First-principles data

We ran DFT-HSE06 on an O vacancy near the interface of ZrO2/SiO2 on Si(001) (Si(001)/a-SiO2 interface 1, upper Si face, 2.2 Å inside the SiO2, site with 2 nearest-neighbor Si) (remark: one site in one model; one charge is only metastable; not converged with the cell's size; this method missed its lab check) and found that its Fermi energy relative to the Si VBM at which charge states +2 and +1 are equally stable is -0.83 eV, its E_CBM(Si) − ε(+2/+1) is 1.96 eV, its +2/+1 trap level above the valence band edge of amorphous SiO2 is 2.96 eV, its trap depth below the conduction band of amorphous SiO2, +2/+1 transition is 4.51 eV, its +2/+1 trap level above the valence band edge of amorphous ZrO2 is 2.26 eV and its trap depth below the conduction band of amorphous ZrO2, +2/+1 transition is 2.80 eV. We ran PBEsol on HSE06 geometries on C in an interstitial position (C_i) in monoclinic ZrO2 in P21/c (charge +3, spin 1/2, about C1 symmetry, nucleus: Zr with 7 O at 2.03 to 2.25 Å and 1 C at 2.65 Å, 2.65 Å from the atom with the most spin) (remark: this charge is never the stable one; the sign means little, as η is near 1) and found that its quadrupole interaction constant eQV_zz/h for zirconium-91 is -35.3 MHz. We ran r²SCAN+rVV10 on one He atom in vitreous Al2O3 (transition state at the bottleneck of one cell, ring of 5 Al and 5 O atoms, centered 1.58 Å from the nearest atom of the unperturbed glass, shortest He–Al distance 1.74 Å) (remark: a learned potential made the glass; bonds of the glass change) and found that its helium partial charge from Bader analysis is -0.06 e, its max. glass-atom displacement is 0.67 Å, its glass strain energy is 0.50 eV and its deformation energy E_def remaining after guest removal is 0.18 eV. We ran r²SCAN+rVV10 on bis(ethylcyclopentadienyl)ruthenium adsorbed on a full inhibitor layer of methanethiol (bound by MeSH → CH3S* + ½ H2; 6.1 per nm²), less one molecule per cell, on Cu (111), bare (1.48 nm² supercell) (remark: not checked against measurements; the inhibitors move aside, over an unknown barrier) and found that its energy change on adsorption of the intact molecule (negative if bound) is -0.91 eV. We ran r²SCAN ΔSCF on r²SCAN+rVV10 geometries on a C atom (bonded to H, 2 C and Hf; one of 5 alike) of intact adsorbed HfCp(NMe2)3 on bare Ir(111) (coverage 0.98 per nm²) (remark: not checked against measurements) and found that its initial-state part of the C 1s shift (relative to C bonded to H, 2 C and Hf in gaseous HfCp(NMe2)3, after adding the adsorbate-free surface's work function) is 2.24 eV. When AlH2Cl adsorbed on Al/Ni-terminated NiAl(110) is calculated with detailed balance with unit sticking on r²SCAN+rVV10//rev-vdW-DF2 (remark: the same calculation in rev-vdW-DF2 missed its lab check on binding energies), the log10 k_des(200 °C) in s⁻¹ is -7.7, the log10 k_des(300 °C) in s⁻¹ is -3.4 and the log10 k_des(400 °C) in s⁻¹ is -0.5. When the gas-phase dissociative ionization e⁻ + Si(NMe2)2(OH) → Si(NMe2)(OH)⁺ + NMe2 + 2 e⁻ is calculated with r²SCAN-D4//ωB97X-D3(BJ) (remark: not checked against measurements), the thermodynamic threshold energy at 0 K is 9.89 eV. We ran RPBE ΔSCF on r²SCAN+rVV10 geometries on a C atom (bonded to 3 H and C; one of 2 alike) of intact adsorbed AlMe2(OiPr) on bare TiN(100) (coverage 0.86 per nm²) (remark: its lab check passed, but had no case like this; the hole is probably overscreened in this small cell) and found that its C 1s binding energy (referenced to the Fermi level, calibrated to one measured line) is 285.94 eV. We ran r²SCAN+rVV10//rev-vdW-DF2 on the sublimation Al2(C5H10N)2H4(s) → Al2(C5H10N)2H4(g) (C5H10N has SMILES C1CC[N-]CC1) (P21/c molecular crystal with 2 formula units in the primitive unit cell) (remark: the same calculation in rev-vdW-DF2 missed its lab check on differences between like compounds) and found that its static energy of sublimation ΔE_sub, phonons and molecular vibrations excluded is 107.7 kJ mol⁻¹ and its heat of sublimation at 298 K is 103.0 kJ mol⁻¹. We ran PBEsol + defect scattering theory on a Cl-for-Al substitution in niobium trialuminide (Al3Nb) in I4/mmm (Al(4d) site in the D0_22 phase) (remark: not checked against measurements; only the initial slope, as a whole at.% may add far less; may not be converged with the cell's size) and found that its direction-averaged residual resistivity per atomic percent in the dilute limit is 170 μΩ cm per at.%. We ran harmonic transition-state theory on rev-vdW-DF2 on SiH2N(CH3)2(ads) → N(CH3)2(ads) + SiH2(ads) on ZrSi2(021) (Si termination, axis order c < a < b) (remark: this method missed its lab check on barriers) and found that its log10 of the forward rate constant in s⁻¹ at 200 °C is 7.6, its log10 of the forward rate constant in s⁻¹ at 300 °C is 8.3, its log10 of the forward rate constant in s⁻¹ at 400 °C is 8.8 and its log₁₀(k_−1/s⁻¹), reverse step, per site with θ = 1 for each reacting adsorbate, T = 300 °C is 3.9. When CH3CH2CH2CH3 adspecies on the Si termination of Mo3Si(110) is calculated with detailed balance with unit sticking on rev-vdW-DF2 (remark: this method missed its lab check on binding energies), the log10 k_des(200 °C) in s⁻¹ is 11.8, the log10 k_des(300 °C) in s⁻¹ is 12.4 and the log10 k_des(400 °C) in s⁻¹ is 12.8.